reaction CH₃C(C)O* + O* → CH₂C(C)O* + OH* on the Ru(101̄5) surface
functional: harmonic transition-state theory on RPBE//rev-vdW-DF2
base-10 logarithm of the per-site forward rate constant in s⁻¹ at 200 °C and unit coverages: 0.1
base-10 logarithm of the per-site forward rate constant in s⁻¹ at 300 °C and unit coverages: 2.3
base-10 logarithm of the per-site forward rate constant in s⁻¹ at 400 °C and unit coverages: 3.8
log10 of the reverse rate coefficient in s⁻¹ per surface site at 300 °C, for unit coverages of the reacting species: 2.6

otherwise H-covered Si(001)-2×1 with rebonded SB steps, reaction Si2H6(g) → Si2H5* + H* (dissociative adsorption; Si2H5 goes to the Ge atom and H to the Si atom) at two neighbouring rebonded atoms at a step's foot (bare Si and bare Ge), 4.73 nm² cell
functional: HSE06-D3(BJ)//r²SCAN+rVV10
remark: not checked against measurements
binding energy before reaction (negative if bound): -0.73 eV
reaction energy from separated reactants to product: -2.64 eV

a-InGaZnO (In:Ga:Zn = 2:1:2), In atom (bonded to 6 O; 3.56 Å from the defect) at an O vacancy (charge 0; the missing O was bonded to 1 In, 1 Ga and 2 Zn; nearest metals Zn at 1.6 Å, Ga at 1.8 Å, Zn at 1.8 Å, In at 2.9 Å and Zn at 3.4 Å)
functional: LAK on r²SCAN geometries
remark: such values missed their lab check, which had only other elements; a learned potential made the glass
¹¹⁵In quadrupolar coupling constant C_Q: 163 MHz

gas-phase ion-pair formation e⁻ + Mg(OEt)2 → Mg(OEt)⁻ + OEt⁺ (rearranged) + e⁻
functional: r²SCAN-D4//ωB97X-D3(BJ)
remark: not checked against measurements
thermodynamic threshold (T = 0 K): 9.06 eV